Simulation summary

Q: What does DFT (r2SCAN) give for tetragonal W-Co-Cu-Al compound WCoCuAl (P4mm) (uniaxial [100] strain of +2%, laterally clamped)?
A: The density of states within about 0.2 eV of the Fermi energy is 0.512 states/eV per atom, the average electron speed at the Fermi level is 3.941 10⁵ m/s, the energy relative to the unstrained structure is 5.104 meV/atom and the uniaxial tensile stress (negative in compression) is 6.431 GPa.